ZrNbNi2 (Pmma) | r2SCAN | bulk modulus: 172 GPa
LuAl (Pm3̄m) | r2SCAN | bulk modulus: 73 GPa
V₃CrSi₈ (C222), spin polarization neglected | r2SCAN | bulk modulus: 191 GPa
BaSn₂As₂ (P6₃/mmc), spin polarization neglected | r2SCAN | bulk modulus: 41 GPa
CaH₂B₂O₅ (Pmn2₁) | r2SCAN+rVV10 | bulk modulus: 66 GPa
NiTeO₄ (P2/c) | r2SCAN | bulk modulus: 170 GPa
RbTlO₂ (R3̄m) | r2SCAN | bulk modulus: 83 GPa
Li₂Si₂O₅ (Ccc2) | r2SCAN | bulk modulus: 83 GPa
SmMnCoSiC (C2/m) | PBEsol | bulk modulus: 174 GPa
YMn3Al4O12 (Im-3) | r2SCAN+U | bulk modulus: 229 GPa
NaBiAl₂O₆ (R3) | r2SCAN | bulk modulus: 164 GPa
ScAlSe₃ (R3c) | r2SCAN | bulk modulus: 74 GPa
Pd5HgP (P4/mmm) | r2SCAN | bulk modulus: 164 GPa
Ta₄CoP (P4/mcc) | r2SCAN | bulk modulus: 236 GPa
LiWN₂ (P6₃/mmc) | r2SCAN | bulk modulus: 181 GPa
Na₂ZnSe₂ (Ibam) | r2SCAN+rVV10 | bulk modulus: 32 GPa